1. Sr3Nb2TiO9 in P-3m1, neutral strontium monovacancy (site 1 of 2), supercell size: 30 atoms: DFT (PBEsol) mean radial displacement of the defect's first coordination shell (positive outward) 0.041 Å, maximum host-atom displacement Δr_max 0.153 Å
2. ZnSeO3 in Pnma: SevenNet-0 (machine-learned potential) E_form -1.06 eV atom⁻¹; vs expt.: ZnSeO3 (β): formation enthalpy -652.7 kJ/mol (single crystal, 298.15 K, solution calorimetry)